Ag$_3$Pd$_3$Cd$_2$ intermetallic (Fmmm, no. 69) by hybrid DFT (HSE06) => theoretical band gap 0.00 eV
rubidium thorium lead sulfide Rb$_2$ThPbS$_4$ (P2/m, no. 10), Pb$_\text{Th}^{0}$ defect, 32 atoms per supercell, pure elements as reference by PET-OMat-S (machine-learned potential) => defect formation energy 6.17 eV